Simulation summary

| Crystal | Space group | Case | Method | Remark | Result |
|---|---|---|---|---|---|
| UNiZn | P-62m | (11-21) surface | r²SCAN | on the NiZn side of (11−21), S next to U, H to U and Zn | adsorption energy ΔE_ads of H2S dissociated into neighboring fragments, calculated with r2SCAN -2.31 eV |
| Hf3B4 | Immm | - | r²SCAN | - | atomic volume 11.6 Å³/atom |
| tetragonal ordered Mg0.2Cd0.8Se | I-4 | gap: HSE06, wavelength: 589, thickness: 500 | r2SCAN with independent particles and HSE06's gap, where absorption reaches 1 per μm | - | optical absorption edge taken at α = 1 μm⁻¹ 1.91 eV |
| monoclinic Pt7Ti3 | C2/m | - | r²SCAN | - | formation energy -0.94 eV atom⁻¹ |
| orthorhombic AlKSb4 | Pnma | - | a fit to the RPA's screening (on r2SCAN's bands) | - | inverse screening length 1.12 Å⁻¹ |
| LuCuO2 | R-3m | (01-18) surface | r²SCAN | on (01−18), next to Cu and O | dissociation barrier of adsorbed H2 (r2SCAN) 0.06 eV; ETS for H2 dissociation in r2SCAN -0.42 eV; adsorption energy ΔE_ads of H2 dissociated into neighboring fragments, calculated with r2SCAN -1.44 eV |
| tetragonal TiHf2N3 | I4/mmm | (001) slab | r²SCAN | - | adsorption energy E_ads of F at the r2SCAN level -2.389 eV |
| trigonal Bi2SbTe3 | P-3m1 | - | r2SCAN+D4 | - | shear modulus 19 GPa; Young's modulus E 46 GPa |
| orthorhombic ZnIrTa | Cmcm | - | r²SCAN | - | formation energy -0.33 eV atom⁻¹ |
| cubic In3AgSc4 | Im-3m | - | r²SCAN | - | average energy of a set of vacancies 1.06 eV |
| orthorhombic Ga3Ca2 | Fdd2 | O at an interstitial site (O(i)) | r²SCAN | - | O binding energy (one added atom) 4.13 eV; ΔV on adding one O atom 10.3 Å3; ΔM_tot of the cell on adding one O atom 0.00 μ_B |
| hexagonal PbCuSc | P6_3mc | (10-12) slab | r²SCAN | - | surface formation energy 1.16 J/m^2 |